Computed values

When a (101̄1)-oriented Mn₂AsTe surface (No. 187) (slab: large) is calculated with BEEF-vdW, on RPBE's structures, the BEEF-vdW oxygen adsorption energy E_ads is 0.82 eV.